First-principles data

crystal & system & functional & remark & initial-state O 1s core-level binding energy shift relative to the O average in the defect-free film [eV] & change in the atom's initial-state O 1s binding energy on introducing the defect [eV] \\
\hline
a-InGaZnO$_{4}$ (cooling rate 3 K/ps) & O atom (bonded to 1 In, 2 Ga and 1 Zn; 3.20 Å from the defect) at an O vacancy holding one H (charge -1; as H on metal; the missing O was bonded to 3 In; nearest metals In at 1.6 Å, In at 2.1 Å, In at 2.2 Å, Ga at 2.9 Å and Ga at 3.5 Å) & r2SCAN & not checked against measurements; a learned potential made the glass; metals trap two of the electrons, and in HSE06 such forms are almost never as stable as charge +1; without the cell's charged background, about 0.2 eV higher per unit of positive charge; with the core hole its sign may differ & 0.92 & 0.15 \\